First-principles data

| Formula | Symmetry | Case | Functional | Remark | Result | measured |
|---|---|---|---|---|---|---|
| tetragonal Mn2SrBaO6 | P4/mmm, no. 123 | - | MACE-MPA-0 (machine-learned potential) | not the ground state | lowest zone-centre optic mode frequency (negative when imaginary) -118.7 1/cm | - |
| hcp Co | P63/mmc | - | PBEsol | - | lowest zone-centre optic mode frequency (negative when imaginary) 163.9 1/cm | - |
| trigonal ZnHgS2 | P3m1, no. 156 | at the lattice parameters of HgZnSe2 | PBE | - | lowest zone-centre optic mode frequency (negative when imaginary) 43.92 1/cm | - |
| MnFeNi2P2 | Pmn21 | - | PET-OMat-S (machine-learned potential) | - | lowest zone-centre optic mode frequency (negative when imaginary) 102.5 1/cm | - |
| tetragonal HgCd4S5 | I-4, no. 82 | - | PBEsol | - | lowest zone-centre optic mode frequency (negative when imaginary) 42.02 1/cm | - |
| trigonal zinc monosulfide | P3m1, no. 156 | - | PBE | - | lowest zone-centre optic mode frequency (negative when imaginary) 33.11 1/cm; mean clamped-ion dielectric constant 5.934; static refractive index n(0) averaged over directions 2.436; double refraction (n_e − n_o) 0.006 | ZnS (cubic, F-43m): refractive index 2.36 (polycrystal, at 600 nm, CVD, hot isostatically pressed, multispectral grade); ZnS (phase not stated): electronic permittivity 5.14 (298 K); ZnS (wurtzite, P63mc): size of the birefringence 0.004 (single crystal, at 1400 nm) |
| trigonal AgRbI2 | P-3m1, no. 164 | 2 GPa | PBEsol | - | lowest zone-centre optic mode frequency (negative when imaginary) 60.64 1/cm | - |
| rhombohedral WTiC2 | R-3m, no. 166 | at the lattice parameters of ZrWC2 | MACE-MPA-0 (machine-learned potential) | - | lowest zone-centre optic mode frequency (negative when imaginary) -95.08 1/cm | - |
| orthorhombic Al4P3As | Amm2, no. 38 | - | PBE | - | lowest zone-centre optic mode frequency (negative when imaginary) 86.89 1/cm; mean clamped-ion dielectric constant 8.460; static refractive index n(0) averaged over directions 2.909 | - |
| rhombohedral NiCo7Si8 | R3, no. 146 | - | PET-OMat-S (machine-learned potential) | - | lowest zone-centre optic mode frequency (negative when imaginary) 173.7 1/cm | - |
| tetragonal In2NP | P-4m2, no. 115 | - | LDA | - | lowest zone-centre optic mode frequency (negative when imaginary) 86.50 1/cm | - |
| monoclinic Zr2As3NS12 | Pm, no. 6 | - | PET-MAD-S 1.6 (machine-learned potential) | - | lowest zone-centre optic mode frequency (negative when imaginary) 39.74 1/cm | - |
| rhombohedral Fe2BiTiO6 | R3, no. 146 | - | PET-OMat-S (machine-learned potential) | not the ground state | lowest zone-centre optic mode frequency (negative when imaginary) 108.3 1/cm | - |
| tetragonal BiNa | P4/mmm, no. 123 | - | PBEsol | - | lowest zone-centre optic mode frequency (negative when imaginary) 109.3 1/cm | - |
| Ga2AlAs3 | Imm2 | +2% uniaxial strain along [010] | GFN1-xTB (tight binding) | - | lowest zone-centre optic mode frequency (negative when imaginary) 61.75 1/cm | - |
| rhombohedral Al3GaO6 | R3, no. 146 | at the lattice parameters of ScAl3O6 | PBEsol | - | lowest zone-centre optic mode frequency (negative when imaginary) 197.1 1/cm; mean clamped-ion dielectric constant 3.606; static refractive index n(0) averaged over directions 1.899; double refraction (n_e − n_o) -0.024 | - |